{"formula": "hexagonal Mo2GaC(10-10)/cubic Cu(110) stack, coincidence cell 4", "xc": "r2SCAN+rVV10", "interfacial work of separation [J/m2]": 2.10, "shortest nearest-neighbor distance across the interface [Å]": 2.13, "contact potential difference [eV]": -0.298}
{"formula": "orthorhombic Co2Si(101)/tetragonal ScVO4(101) stack", "xc": "r2SCAN+rVV10", "remark": "this method failed a lab check: work of separation", "interfacial work of separation [J/m2]": 1.31}